We ran rev-vdW-DF2 on Al₃InAsSb₃ (R3m, No. 160) and found that its calculated band gap is 0.52 eV.

When a 2D sheet of 1T-hafnium(IV) sulfide (P3̄m1, No. 164) (1 layer) is calculated with GGA-PBEsol, the calculated Eg^dir is 1.971 eV.

When AuGaAl (I4̄m2, No. 119) (under +4.5% of biaxial strain in the (001) plane) is calculated with SCAN, the electronic density of states near the Fermi level (within about 0.4 eV) is 0.276 states/eV per atom.

We ran GGA-PBEsol on Zn₂STe (R3m, No. 160) and found that its calculated Eg^dir is 0.270 eV.

We ran r²SCAN on Zn substituting for Al (site 3 of 4) in TiMoAl4 (Amm2) (1 in 24) and found that its electronic density of states near the Fermi level (within about 0.4 eV) is 0.548 states/eV per atom.

When spinel trihafnium tetranitride is calculated with vdW-DF-C09 (remark: doubtful: it includes the strain energy of another functional's geometry), the formation enthalpy is -2.09 eV/atom.

When a Cu atom occupying a Zn lattice site (site 2 of 2) in MgZn₄O₅ (I4/mmm, No. 139) (1 in 20) is calculated with r²SCAN, the unit-cell edge length a is 2.996 Å, the unit-cell parameter c is 21.46 Å, the average distance from the dopant site to its 6 nearest neighbors is 2.132 Å and the volume change per atom is -0.081 %.

We ran rev-vdW-DF2 on a (0001) film of Si3N4 (about 7 Å thick, with Sb for the outermost N) and found that its VBM depth below vacuum is 5.38 eV.